First-principles data

1. Ca2Fe2As3P in Pm: DFT-r2SCAN formation energy from the elements -0.77 eV/atom
2. Cu2MgO4 in I41/amd: DFT-r2SCAN formation energy from the elements -1.25 eV/atom